DFT results

MgMn₄Se₅ (I4̄, tetragonal) / a study of an altermagnet's splitting in HSE06 (with r2SCAN+rVV10's k-mesh correction) (remark: from a coarse k-mesh) / mean altermagnetic splitting in HSE06 0.062 eV
MgCr2O4 (Fd-3m) / a test of r2SCAN+U's magnetic order (no splitting calculated) / mean altermagnetic splitting in HSE06 0.000 eV